Calculated properties

Compound  Symmetry  System  Method  Remark  Result
antipolar o-Hf$_{0.5}$Zr$_{0.5}$O$_2$ (Pbca) with Te substituted at 6.25% of the cation sites  -  stress-free, one quasi-random Hf15Zr15Te2O64 cell  DFT-PBEsol  not checked against measurements  energy referenced to the polar Pca21 structure -5.6 meV per formula unit
uncovered (110) face of molybdenum  -  O atom (in CH3O; bonded to C, and to 3 Mo of the surface) of reacted Si(nPr)(OMe)3 (split into C5H13O2Si (on Mo) and CH3O (on Mo)), coverage 0.65 per nm²  PBEsol ΔSCF on r²SCAN+rVV10 geometries  its lab check passed, but had no case like this; other products may be lower  Fermi-referenced O 1s XPS binding energy calibrated to a single measured peak 532.30 eV
gas-phase reaction MoO2Br2 + SiH(NH2)3 → MoH(O)(OSi(NH2)3)Br2  -  second reactant: a molecular model of a hydride on nitride; surface modeled: silicon nitride  r²SCAN-D4//ωB97X-D3(BJ) (ωB97X-V for some structures)  not checked against measurements; another of the model's groups binds in the highest saddle, which may lie too low  ΔH‡(298 K) relative to separated reactants on the singlet surface 11.2 kJ/mol
HBr adsorbed on hydroxylated wurtzite ZnO(10-10), with 3.0 terminal OH, 3.0 bridging OH and 3.0 H2O per nm²  -  coverage 0.75 per nm², reacted: split into Br (unbound) and H (on O), 1 Br-H bond opened  r²SCAN+rVV10  not checked against measurements  reactive adsorption energy from the gas (negative if exothermic) -1.41 eV
amorphous Si3N4 with 4.3 NH2 and 4.3 NH per nm²  -  reaction NH2* + Si(OH)(OtBu)3 → C12H27O4Si* + NH3 (Si(OH)(OtBu)3 = tris(tert-butoxy)(hydroxy)silane), 1.16 nm² cell  rev-vdW-DF2//r²SCAN+rVV10  not checked against measurements; its edge-sharing tetrahedra may be unusually reactive; one patch of a glass that a learned potential made; the slab has a lower form  energy of the separated products relative to the separated reactants -1.35 eV; E(separated products) − E(separated reactants), with the surface annealed -1.55 eV
hydroxylated bixbyite Y2O3(111), with 3.1 bridging OH per nm²  -  reaction O-H* + SiMe3(NMe2) → O-SiMe3* + HNMe2 (first ligand exchange), 1.94 nm² cell  ωB97M-V//r²SCAN+rVV10  r2SCAN+rVV10 missed its lab check on barriers  transition-state energy relative to the adsorbed state 1.01 eV; transition-state energy relative to the separated reactants 0.16 eV; ΔE‡_rev (adsorbed products) 2.30 eV; energetic span of the reaction path, desorption included (largest rise from any state to a later one) 1.02 eV
hydrogen-free a-SiOC containing 9 at.% carbon (Si$_{42}$C$_{10}$O$_{64}$ cell)  -  one Kr atom, at one cell's lowest site, centred 3.57 Å from the nearest atom of the undisturbed glass, closest contact Kr to O 3.57 Å, at rest  r²SCAN+rVV10  the glass is a bond-switching model  Bader charge on Kr 0.01 e; maximum displacement magnitude among the glass matrix atoms 0.01 Å; ΔE$_{strain}$ of the amorphous host 0.00 eV
methylated amorphous SiO$_2$ with 2.8 Si-CH$_3$/nm² and 1.4 OH/nm² (model of SiOCH)  -  reaction O-H* + Ru(EtCp)(NC4H4) → O-Ru(NC4H4)* + EtCpH (Ru(EtCp)(NC4H4) = (ethylcyclopentadienyl)(pyrrolyl)ruthenium), 1.45 nm² cell, gas at 10 Pa  transition-state theory on HSE06-D3(BJ)//r²SCAN+rVV10  r2SCAN+rVV10 missed its lab check on sticking probabilities; a lower path may exist; one patch of a glass that a learned potential made; the product can fall back, so it assumes a further step that takes 1 s; the slab may have a lower form; with estimated vibrations  log10 of the net turnover frequency in s⁻¹ at 150 °C, neglecting competing reactions -21.8; log10 of the net turnover frequency in s⁻¹ at 250 °C, neglecting competing reactions -19.4; log10 of the net turnover frequency in s⁻¹ at 350 °C, neglecting competing reactions -15.9; log10 of the net turnover frequency in s⁻¹ at 450 °C, neglecting competing reactions -13.5
the gas-phase dissociative electron attachment e⁻ + MoCp(NH2)2 → MoCp(NH2) + NH2⁻  -  -  PBE0-D3(BJ)//ωB97X-D3(BJ)  not checked against measurements; a ground state's spin is unsure  thermochemical threshold at 0 K 2.59 eV
gaseous ZnMeF  -  name: fluoro(methyl)zinc  ωB97M-V//ωB97X-D3(BJ)  not checked against measurements  adiabatic IP 10.69 eV
a-InGaZnO$_4$ model prepared by cooling at 3 K/ps  -  O atom (bonded to 1 In and 2 Ga; 3.29 Å from the defect) at an O vacancy holding one H (charge +1; as H on metal; the missing O was bonded to 2 In and 1 Ga; nearest metals Ga at 1.9 Å, In at 2.0 Å, In at 2.4 Å, Ga at 3.3 Å and Zn at 3.4 Å)  DFT-r2SCAN  such values missed their lab check; a learned potential made the glass  ¹⁷O C_Q 6.02 MHz; asymmetry parameter of the nuclear quadrupole interaction 0.15
a-HfO$_2$ slab with 6.7 surface OH per nm²  -  full inhibitor layer of acetic acid (bound by AcOH + OH* → C2H3O2* + H2O), 1.19 nm² cell, 6.7 molecules per nm²  rev-vdW-DF2//r²SCAN+rVV10  r2SCAN+rVV10 missed its lab check on layers' densities and losses; one patch of a glass that a learned potential made  mean ΔE$_r$ per molecule -0.26 eV; reaction energy for refilling the vacancy left by the most weakly bound molecule 0.08 eV
amorphous indium gallium zinc oxide with an atomic ratio of In:Ga:Zn = 1:3:6  -  In atom (bonded to 6 O; 3.39 Å from the defect) at interstitial H (charge -1; as H on metal; nearest metals Zn at 1.7 Å, In at 1.8 Å, In at 2.7 Å, Zn at 3.3 Å and In at 3.4 Å)  LAK on r²SCAN geometries  such values missed their lab check, which had only other elements; a learned potential made the glass; usually not the lowest form at this charge  ¹¹⁵In NQCC (C_Q) -213 MHz
alpha-Al2O3  R-3c  N on O's site, charge 0, spin 1/2, about C2 symmetry, nucleus: Al with 5 O at 1.84 to 2.02 Å and 1 N at 2.02 Å, 2.02 Å from the atom with the most spin, mean of 2 alike  DD-PBE0 on HSE06 geometries  -  Voronoi spin population of the atom 0.012 electrons
gaseous Zn(OH)(acac)⁻  -  doublet, anion of: (acetylacetonato)(hydroxo)zinc  ωB97X-D3(BJ)  -  vibrational zero-point energy 3.345 eV
(2×1)-reconstructed Si(100) surface with one H per dimer atom, of which 6.8 per nm² are then replaced with F  -  recoil ejection of SiF from the surface, kick along the outward normal to the group SiF as a whole, which has 3 Si-Si bonds to the surface and whose Si lies 1.51 Å below the highest atom, 1.18 nm² cell at 0 K, one trajectory after a recoil of 8.461 eV  r²SCAN molecular dynamics  -  maximum attractive force on the departing SiF 4.66 eV/Å; Δz(SiF) at peak force 1.19 Å; polar ejection angle θ of SiF at the moment of escape 28 degrees; parallel kinetic energy E$_∥$ of SiF on clearing the surface 0.20 eV; rotational and vibrational kinetic energy of SiF on leaving the surface 0.09 eV; kinetic energy E$_k$ of the slab as the SiF comes free of the surface 0.83 eV